Simulation summary

crystal  system  theory  log10 k_fwd (s⁻¹) at 200 °C  log10 k_fwd (s⁻¹) at 300 °C  log10 k_fwd (s⁻¹) at 400 °C  log10(k_rev/s⁻¹) at 300 °C, per site at unit coverages
the reaction Rh(hfac)(CO)* → Rh(CO)* + hfac* on Rh(211)  hfac: hexafluoroacetylacetonate  harmonic transition-state theory on RPBE//rev-vdW-DF2  1.0  2.9  4.3  7.0